Simulation summary

Ca4IrO6 (R-3c), phosphorus substituting for oxygen, doped with 4.17% phosphorus / r2SCAN meta-GGA / total spin moment ms of the cell: 1 μB / largest local magnetic moment (spin contribution): 0.474 μB
NbTeBr3 (P2/c), neutral niobium-on-tellurium antisite, periodic cell with 40 atoms / rVV10 / total spin moment ms of the cell: 1 μB / largest local magnetic moment (spin contribution): 0.312 μB
CsSnF3 (Pnma), neutral fluorine vacancy defect (site 2 of 3), periodic cell with 40 atoms / r2SCAN meta-GGA / total spin moment ms of the cell: 1 μB / largest local magnetic moment (spin contribution): 0.102 μB
RbFeGaF6 (P312), neutral oxygen at an interstitial site, periodic cell with 27 atoms / MGGAC / total spin moment ms of the cell: 14 μB / largest local magnetic moment (spin contribution): 4.158 μB
Al7P5Sb2 (Cm), Pb substituting for Al (site 1 of 7), 1 in 21 / HSE06 hybrid DFT (remark: doubtful) / total spin moment ms of the cell: 1 μB
Ba3V2O8 (R-3m), chromium substituting for vanadium, 1 out of 4 / DFT (PBEsol) / total spin moment ms of the cell: 1 μB / largest local magnetic moment (spin contribution): 0.704 μB
4H-ZnS (P63mc), scandium substituting for zinc (site 2 of 2), 1 out of 16 / HSE06 hybrid DFT (remark: doubtful) / total spin moment ms of the cell: 0.500 μB / largest local magnetic moment (spin contribution): 0.271 μB
Rb2Cu2TiTe4 (C222), Sb substituting for Te, 1 in 16 / r2SCAN+rVV10 / total spin moment ms of the cell: 1 μB / largest local magnetic moment (spin contribution): 0.219 μB
LiMnPO5 (P-1), germanium substituting for phosphorus, 1 out of 4 / DFT (PBEsol) / total spin moment ms of the cell: 1 μB / largest local magnetic moment (spin contribution): 2.257 μB
Cs2AgCl3 (Pnma), neutral H interstitial, 48-atom cell / r2SCAN meta-GGA / total spin moment ms of the cell: 1 μB / largest local magnetic moment (spin contribution): 0.252 μB
Ag2Te2Se (P-1), Mn substituting for Ag (next to 3 Ag and 5 Te), 1 in 12 / DFT (PBEsol) (remark: doubtful: the moment doesn't fit the electron count, so bands are partly filled on this k-mesh) / total spin moment ms of the cell: 4.221 μB / largest local magnetic moment (spin contribution): 3.960 μB
Ga2Al3N5 (R3m), neutral nitrogen vacancy defect (site 5 of 5), periodic cell with 40 atoms / N12 (remark: doubtful: the moment doesn't fit the electron count, so bands are partly filled on this k-mesh) / total spin moment ms of the cell: 0.562 μB / largest local magnetic moment (spin contribution): 0.032 μB
chalcopyrite CuBS2, lead substituting for copper, doped with 10% lead / r2SCAN meta-GGA (remark: doubtful) / total spin moment ms of the cell: 0.287 μB / largest local magnetic moment (spin contribution): 0.035 μB
Sc2Co12P7 (P-6), neutral cobalt-on-scandium antisite (12-fold site), periodic cell with 42 atoms / DFT (PBEsol) (remark: doubtful) / total spin moment ms of the cell: 5.689 μB / largest local magnetic moment (spin contribution): 1.465 μB
FeVO4-IV, neutral interstitial oxygen, periodic cell with 24 atoms / r2SCAN meta-GGA (remark: not the ground state) / total spin moment ms of the cell: 20 μB / largest local magnetic moment (spin contribution): 3.909 μB
B20 FeSi, titanium substituting for iron, 1 out of 16 / r2SCAN meta-GGA / total spin moment ms of the cell: 10.04 μB / largest local magnetic moment (spin contribution): 1.654 μB
LaFe2PN (Cmcm), arsenic substituting for phosphorus, 1 out of 6 / DFT (PBEsol) (remark: doubtful: the cells may be in different spin or electronic states, so their differences needn't come from the stated change) / total spin moment ms of the cell: 0.217 μB
Ba5CrN5 (C2/m), Na substituting for Ba (site 2 of 4), 1 in 20 / r2SCAN meta-GGA / total spin moment ms of the cell: 1 μB / largest local magnetic moment (spin contribution): 0.039 μB
Y2Sc2GaN5 (R3m), carbon substituting for nitrogen (next to 3 Ga and 3 Y), 1 out of 15 / mTASK / total spin moment ms of the cell: 1 μB / largest local magnetic moment (spin contribution): 0.358 μB
NiTa2O6 (P42/mnm), lead substituting for nickel, 1 out of 4 / r2SCAN meta-GGA / total spin moment ms of the cell: 6 μB / largest local magnetic moment (spin contribution): 1.700 μB
chalcopyrite MgSiAs2, rhenium substituting for magnesium, 1 out of 16 / r2SCAN meta-GGA / total spin moment ms of the cell: 1 μB / largest local magnetic moment (spin contribution): 0.455 μB
RbAuS2O8 (P-1), neutral Cu interstitial, 36-atom cell / DFT-LDA / total spin moment ms of the cell: 0.999 μB / largest local magnetic moment (spin contribution): 0.482 μB
InNbO4 (P2/c), Ni substituting for In, 1 in 4 / r2SCAN meta-GGA / total spin moment ms of the cell: 3 μB / largest local magnetic moment (spin contribution): 1.991 μB
YGa6AlN8 (P-42m), neutral interstitial aluminum, periodic cell with 32 atoms / optPBE-vdW / total spin moment ms of the cell: 1 μB / largest local magnetic moment (spin contribution): 0.165 μB